DFT results

Task: estimate the PBE result for the tetragonal ordered Sc0.5Al0.5N(1 1 0) surface (P4/mmm, #123) (6.5 Å film).
Answer: electron affinity (EA) 2.41 eV

Task: estimate the PBE result for the orthorhombic NiTiSi(1 0 0) surface (Pnma, #62) (6.2 Å film).
Answer: E_surf 2.61 J m⁻²

Q: What does PBEsol give for an In_Pd center in rhombohedral Cu4PdLa (R3m, #160) (1 in 4)?
A: The substitutional energy is 1.20 eV.

Task: estimate the r2SCAN+D3(BJ) result for rhombohedral AsI3 (R-3, #148).
Answer: G_Hill 8.62 GPa, modulus of elasticity (Hill average) 18.68 GPa, elastic modulus C11 26.21 GPa, elastic modulus C12 2.85 GPa, elastic modulus C13 0.15 GPa and elastic modulus C33 13.15 GPa

Task: estimate the PET-MAD-S 1.6 (machine-learned potential) result for Zn2In3GaTe8 (C2).
Answer: G_Hill 18.15 GPa, modulus of elasticity (Hill average) 44.88 GPa, frequency of the highest optical mode at Γ in the computed cell 201.3 cm-1, energy relative to the composition-weighted average of ZnIn2Te4 and ZnGa2Te4 in their I-4 forms 2.973 meV per atom, Voigt-Reuss-Hill Poisson ratio ν_VRH 0.236 and polycrystalline longitudinal elastic wave velocity v_l 3.066 km s⁻¹

Q: What does PBE give for tetragonal AgLi4Cl5 (I4/mmm, #139)?
A: The elastic modulus C13 is 23.64 GPa, the elastic modulus C33 is 41.71 GPa, the elastic modulus C44 is 14.82 GPa, the Voigt-Reuss-Hill Poisson ratio ν_VRH is 0.313, the polycrystalline longitudinal elastic wave velocity v_l is 4.273 km s⁻¹ and the transverse wave speed c_T in a polycrystalline solid is 2.228 km s⁻¹.

Q: What does r2SCAN give for beta-tin Si (I41/amd)?
A: The unit-cell parameter a is 4.791 Å and the unit cell dimension c is 2.661 Å.

Q: What does r2SCAN give for the CuPt-ordered In0.5Ga0.5As(11-20) surface (R3m, #160) (6.3 Å film) (remark: doubtful: it includes the strain energy of another functional's geometry)?
A: The E_surf is 0.63 J m⁻².